First-principles data

When CsAuCl3(001) (I4/mmm) on KHgF3(100) (Pm-3m) is calculated with r2SCAN+rVV10, the work of separation per unit area is 0.425 J/m2, the shortest distance across the interface is 2.51 angstrom and the interface dipole barrier is -1.35 eV. We ran r2SCAN+rVV10 on I41/a CaWO4(001) on Pbcm TlF(100) and found that its work of separation per unit area is 0.331 J/m2, its shortest distance across the interface is 3.19 angstrom and its interface dipole barrier is 0.569 eV. When the Ti(0001)–MgF2(101) (rutile structure) interface is calculated with r2SCAN+rVV10 (remark: this method failed a lab check: a work of adhesion's change between two substrates), the interface separation energy is 1.15 J/m2, the work of adhesion W_ad (at most 2γ_metal) is 1.15 J/m2 and the contact angle θ is 121 °. We ran r2SCAN+rVV10 on P42/mnm IrO2(100) on Fm-3m ZrN(100), fit 2 and found that its work of separation per unit area is 3.83 J/m2, its shortest distance across the interface is 1.98 angstrom and its CPD is 4.07 eV. When ScPt3(100) (Pm-3m) on AlSb(100) (F-43m) is calculated with r2SCAN+rVV10 (remark: this method failed a lab check: work of separation), the work of separation per unit area is 3.35 J/m2. We ran r2SCAN+rVV10 on Sc2C(0001) (P-3m1) on PtSe2(0001) (P-3m1) and found that its work of separation per unit area is 2.33 J/m2, its shortest distance across the interface is 2.58 angstrom and its CPD is -0.653 eV. When BN(0001) (P63/mmc) on GaS(0001) (P63/mmc) is calculated with r2SCAN+rVV10, the work of separation per unit area is 0.295 J/m2, the shortest distance across the interface is 3.17 angstrom and the interface dipole barrier is -0.140 eV. We ran r2SCAN+rVV10 on the W(110)–Sn-terminated Zr2SnC(0001) (211 MAX structure) interface and found that its interface separation energy is 3.62 J/m2, its work of adhesion W_ad (at most 2γ_metal) is 3.62 J/m2, its contact angle θ is 94.3 ° and its equilibrium interfacial distance d_0 is 2.34 angstrom. We ran r2SCAN+rVV10 on HgCdTe2(100) (P-4m2) [zincblende (110)] on ZnSnAs2(110) (I-42d) and found that its work of separation per unit area is 0.570 J/m2, its shortest distance across the interface is 2.62 angstrom and its interface dipole barrier is -0.210 eV. When Al(110) (Fm-3m) on NaI(110) (Fm-3m), fit 3 is calculated with r2SCAN+rVV10 (remark: this method failed a lab check: work of separation), the work of separation per unit area is 0.307 J/m2. We ran r2SCAN+rVV10 on Pnma SnSe(100) on I222 Ag2BaSnSe4(010) and found that its work of separation per unit area is 0.227 J/m2, its shortest distance across the interface is 3.32 angstrom and its interface dipole barrier is -0.0744 eV. We ran r2SCAN+rVV10 on In(101) (I4/mmm) on Lu2O3(110) (Ia-3), fit 2 (remark: this method failed a lab check: work of separation) and found that its work of separation per unit area is 0.892 J/m2. We ran r2SCAN+rVV10 on CdCl2(0001) (R-3m) on Ba5Ta4O15(0001) (P-3m1) and found that its work of separation per unit area is 0.251 J/m2, its shortest distance across the interface is 3.31 angstrom and its interface dipole barrier is 0.178 eV. When ZnO(11-20) (P63mc) on AlGaAs2(112) (P-4m2) [zincblende (110)] is calculated with r2SCAN+rVV10, the work of separation per unit area is 1.16 J/m2, the shortest distance across the interface is 1.81 angstrom and the interface dipole barrier is 0.288 eV. We ran r2SCAN+rVV10 on LaS(100) (Fm-3m) on Hf2S(0001) (P63/mmc) and found that its work of separation per unit area is 2.63 J/m2, its shortest distance across the interface is 2.74 angstrom and its CPD is -4.01 eV. We ran r2SCAN+rVV10 on AlP(110) (F-43m) on AlN(11-20) (P63mc) and found that its work of separation per unit area is 1.46 J/m2, its shortest distance across the interface is 1.85 angstrom and its interface dipole barrier is 0.767 eV. When Pm-3m BaZrO3(110) on I-42d CuInSe2(110) is calculated with r2SCAN+rVV10, the work of separation per unit area is 1.02 J/m2, the shortest distance across the interface is 2.06 angstrom and the interface dipole barrier is -0.885 eV. When CaO2(001) (I4/mmm) on CuInSe2(110) (I-42d) is calculated with r2SCAN+rVV10, the work of separation per unit area is 0.321 J/m2, the shortest distance across the interface is 2.20 angstrom and the interface dipole barrier is -0.860 eV. We ran r2SCAN+rVV10 on CrB(010) (Cmcm) on ScPd3(100) (Pm-3m) and found that its work of separation per unit area is 5.00 J/m2, its shortest distance across the interface is 2.45 angstrom and its CPD is -0.372 eV. When BaF2(111) (Fm-3m) on CaMoO4(112) (I41/a), fit 2 is calculated with r2SCAN+rVV10, the work of separation per unit area is 0.754 J/m2, the shortest distance across the interface is 2.16 angstrom and the interface dipole barrier is -1.11 eV. When SnSe2(0001) (P-3m1) on ScAl3N4(010) (Cm) [wurtzite (11-20)] is calculated with r2SCAN+rVV10, the work of separation per unit area is 0.419 J/m2, the shortest distance across the interface is 2.79 angstrom and the interface dipole barrier is 0.565 eV. We ran r2SCAN+rVV10 on RbIO3(11-20) (R3m) on CdCN2(01-12) (R-3m) and found that its work of separation per unit area is 0.571 J/m2, its shortest distance across the interface is 2.32 angstrom and its interface dipole barrier is -0.343 eV. We ran r2SCAN+rVV10 on CaS(100) (Fm-3m) on Pb2ZrTiO6(110) (I4mm) [perovskite (100)] and found that its work of separation per unit area is 1.68 J/m2, its shortest distance across the interface is 2.45 angstrom and its interface dipole barrier is 0.532 eV. We ran r2SCAN+rVV10 on Pmc21 AlGaN2(100) [wurtzite (11-20)] on P63/mmc K3P(10-10) and found that its work of separation per unit area is 0.747 J/m2, its shortest distance across the interface is 2.44 angstrom and its interface dipole barrier is 2.21 eV. We ran r2SCAN+rVV10 on CaS(100) (Fm-3m) on MgO(100) (Fm-3m) and found that its work of separation per unit area is 0.417 J/m2, its shortest distance across the interface is 2.63 angstrom and its interface dipole barrier is 0.288 eV. When R-3c AlF3(0001) on R-3 CaSnO3(0001) is calculated with r2SCAN+rVV10, the work of separation per unit area is 0.308 J/m2, the shortest distance across the interface is 2.39 angstrom and the interface dipole barrier is 0.609 eV. When NaYS2(0001) (R-3m) on NaErS2(0001) (R-3m), fit 3 is calculated with r2SCAN+rVV10, the work of separation per unit area is 1.42 J/m2, the shortest distance across the interface is 2.88 angstrom and the interface dipole barrier is -0.0464 eV. We ran r2SCAN+rVV10 on NbN(100) (Fm-3m) on BaNb4O6(001) (P4/mmm) and found that its work of separation per unit area is 1.35 J/m2, its shortest distance across the interface is 2.29 angstrom and its CPD is 0.0661 eV. When P4/nmm LaOF(101) on P-3m1 La2O2Se(0001) is calculated with r2SCAN+rVV10, the work of separation per unit area is 1.78 J/m2, the shortest distance across the interface is 2.33 angstrom and the interface dipole barrier is 0.246 eV. When Pt(111) (Fm-3m) on AgAlTe2(101) (I-42d) is calculated with r2SCAN+rVV10 (remark: this method failed a lab check: work of separation), the work of separation per unit area is 2.16 J/m2. We ran r2SCAN+rVV10 on the TiAl(101)–S-terminated Ti2SC(0001) (211 MAX structure) interface and found that its interface separation energy is 2.90 J/m2, its work of adhesion W_ad (at most 2γ_metal) is 2.90 J/m2, its contact angle θ is 65.3 ° and its equilibrium interfacial distance d_0 is 1.90 angstrom. When Y2GeO5(20-1) (C2/c) on Ga2Se3(010) (Cc) is calculated with r2SCAN+rVV10, the work of separation per unit area is 0.876 J/m2, the shortest distance across the interface is 1.86 angstrom and the interface dipole barrier is -1.20 eV.